Computed values

Within harmonic transition-state theory on RPBE//rev-vdW-DF2, the reaction AlH2(N(CH3)3)* → AlH2* + N(CH3)3* on Al-terminated RuAl(100) (remark: the barrier may be too low, as DFT didn't follow the whole path) is found to have a log10(k1/s⁻¹), forward step, T = 200 °C of 6.6, a log10(k1/s⁻¹), forward step, T = 300 °C of 7.8, a log10(k1/s⁻¹), forward step, T = 400 °C of 8.6 and a base-10 logarithm of the per-site reverse rate constant in s⁻¹ at 300 °C and unit coverages of 6.2.
The reaction Ga* + 3 F* + 3 HNMe2(g) → Ga vacancy + Ga(NMe2)3(g) + 3 HF(g) at a top Ga atom (originally bonded to 3 F and 2 O) on fluorinated β-Ga2O3 (010) surface with an F coverage of 11.6 nm⁻² (1.37 nm² supercell) was studied in RPBE//r²SCAN+rVV10 (remark: r2SCAN+rVV10 missed its lab check on which materials etch; the surface is metastable, as it has a lower form), where its overall ΔE per removed atom equals 4.10 eV.
gaseous ZnEt(NH3) (name: ammine(ethyl)zinc) was studied in ωB97M-V//ωB97X-D3(BJ) (remark: not checked against measurements), where its EA (adiabatic, anion made up of loosely associated fragments) equals 0.76 eV.
La substituting for Mg (LaMg) in MgO [Fm-3m] was studied in DD-RSH-CAM (remark: this charge state isn't settled), where its shortest La–O separation, defect charge +1 equals 2.28 Å, its displacement of La from the lattice site in charge state +1 equals 0.01 Å, its shortest La–O separation, defect charge 0 equals 2.32 Å and its displacement of La from the lattice site in charge state 0 equals 0.05 Å.
the N dopant at the O site of amorphous In-Ga-O with cation ratio In:Ga = 1:2 (first shell of the O site before the defect is introduced: Ga at 1.82 Å, In at 2.10 and 2.21 Å) was studied in DD-PBE0 (remark: a learned potential made the glass; not checked against measurements, and a related check on crystals missed; one site in one model), where its O vacancy filling energy relative to ½N2 (q = 0 empty, q = -1 filled, EF at the CBM, negative if exothermic) equals -0.16 eV and its O vacancy filling energy relative to ½N2 (q = +2 empty, q = -1 filled, EF at the CBM, negative if exothermic) equals -1.66 eV.
Within transition-state theory on optB88-vdW//r²SCAN+rVV10, the reaction [C4H11OSi]* + Hf(NMe2)4 → NMe2* + [C4H11OSi]Hf(NMe2)3* (Hf(NMe2)4 = tetrakis(dimethylamido)hafnium) at a full inhibitor layer of methoxytrimethylsilane (bound by SiMe3(OMe) → SiC4H11O* + ½ H2; 2.7 per nm²) on bare W(110) (1.48 nm² cell, gas at 10 Pa) (remark: not checked against measurements; an unconfirmed saddle; with estimated vibrations) is found to have a log10 of the forward rate constant from the adsorbed state (s⁻¹) at 250 °C of -9.9.
Within RPBE//rev-vdW-DF2, the dissociation of adsorbed CH3CH2CH2 into adsorbed CH3CH2CH and H on Ru(0001) (remark: not checked against measurements) is found to have a ΔrE for separately adsorbed species of -0.56 eV.
the reaction Mo(C6H6)* → Mo(cyclo[CCHCHCHCHCH])* + H* on Mo(110) was studied in RPBE//rev-vdW-DF2, where its activation energy (Ea) relative to the adsorbed reactant state equals 0.93 eV.
An unsupported (111) film with a thickness of 1.15 nm, made of Al [Fm-3m] (5-layer slab at 300 K, current in the [1-21] direction) was studied in r2SCAN (remark: not checked against measurements), where its conductance per unit width in the ballistic limit equals 21.3 G₀/nm, its area-normalized ballistic conductance equals 1.43 ×10¹⁵ S/m², its ratio of ballistic conductance per cross-sectional area to that of the bulk equals 1.01 and its bulk-normalized conductivity (CRTA, same τ as bulk) equals 0.844.
Within transition-state theory on HSE06-D3(BJ)//r²SCAN+rVV10, the reaction O-[C3H9Si]* + TiBr4 → O-TiBr3* + [C3H9Si]Br at a full inhibitor layer of (dimethylamino)trimethylsilane (bound by SiMe3(NMe2) + H* → SiC3H9* + C2H7N; 0.7 per nm²) on SiOCH, modeled as methylated amorphous SiO2 with 2.8 Si-CH3 and 1.4 OH per nm² (10 Pa gas pressure, 1.45 nm² cell) (remark: not checked against measurements; one patch of a glass that a learned potential made; the slab may have a lower form; with estimated vibrations) is found to have a log10 of the forward rate constant from the adsorbed state (s⁻¹) at 400 °C of -1.1.
Within r²SCAN with spin–orbit coupling + Boltzmann transport with a constant mean free path, Heusler Ni2TiGa [Fm-3m] (r2SCAN structure) (remark: the same calculation in r2SCAN missed its lab check; the lattice has imaginary phonons at 295 K in one or more functionals; the mean Hall coefficient's sign depends on the scattering that is assumed) is found to have an ordinary RH at 295 K (low-field limit, negative if electron-like) of -0.156 ×10⁻¹⁰ m³/C.
Within LAK on r²SCAN geometries, an O atom (bonded to 2 Ga and 1 Zn; 3.20 Å from the defect) at interstitial H (charge -1; as a hydroxyl; nearest metals Zn at 2.5 Å, Zn at 2.5 Å, Ga at 2.7 Å, In at 2.9 Å and Ga at 3.0 Å) in InGaZnO4 with an amorphous structure (remark: such values missed their lab check; a learned potential made the glass; it may ionize in a larger cell; metals trap two of the electrons, and in HSE06 such forms are almost never as stable as charge +1) is found to have a C_Q (e²qQ/h) of ¹⁷O of 4.63 MHz.